First-principles data

According to RPBE//rev-vdW-DF2, the reaction Al(dmap)I2* → Al(dmap)I* + I* on Al/Cu-terminated η2-CuAl(001) (axes b < c < a) (dmap: 1-dimethylamino-2-propoxide) (remark: this method puts whole depositions too far uphill) has a reaction energy (each species adsorbed separately) of -0.34 eV. According to r²SCAN+rVV10, the etch step (*Si)(*SiH)2SiI + I2(g) → (*SiH)2SiI2 + *SiI (I2 breaking the Si-Si back bond) on H-terminated Si(110) (one H per surface Si atom) (1.25 nm² cell) (remark: not checked against measurements) has a reaction energy (from the separated reactants to the product, at the best site found) of 0.16 eV.